When 2H-silicon carbide (P63mc) (from an initial WZ structure) is calculated with HSE06@PBE, the calculated E_gap is 3.20 eV. As measured, SiC (P63mc) has a band gap of 3.3 eV (2H). We ran HSE06 on SiGe3 (P3m1) and found that its calculated E_gap is 0.53 eV. We ran PBEsol on PdNiGe2 (P21/m) ([010] axis strained by -2.25%, remaining dimensions unchanged) and found that its calculated E_gap is 0.00 eV. When Ga4TeSe3 (P3m1) ([11-20] axis strained uniaxially by -1.2%) is calculated with PBE0@PBE, the calculated E_gap is 1.96 eV. We ran GW (G₀W₀@LDA) on GeSiO4 (F-43m) (pressurized to 1.5 GPa) and found that its calculated E_gap is 7.76 eV. When HgSnSe3 (P3m1) ([11-20] axis strained by +3.6%, remaining dimensions unchanged) is calculated with LDA, the calculated E_gap is 0.00 eV. We ran GW (G₀W₀@PBE) on cubic lanthanum aluminum oxide (Pm-3m) ([111] axis strained uniaxially by -4.5%) and found that its calculated E_gap is 4.46 eV. When unstrained LaAlO3 (perovskite) is measured, the band gap is 5.6 eV (d-state bandgap). We ran GLLB-SC on GaB3N2P2 (Pmm2) (pressurized to 8 GPa) and found that its calculated E_gap is 1.12 eV. When Pb2SbBr (P3m1) (at the lattice parameters of Pb2SbI) is calculated with PBE, the calculated E_gap is 0.51 eV. We ran GW (G₀W₀@PBEsol) on Sn3SiC4 (P-43m) and found that its calculated E_gap is 2.21 eV. When Mg2GeSiO6 (R3) ((0001)-plane biaxial strain: +2%) is calculated with PBEsol, the calculated E_gap is 4.17 eV. We ran SCAN on AgAu2N (P4/mmm) ((001)-plane biaxial strain: +1%) and found that its calculated E_gap is 0.00 eV.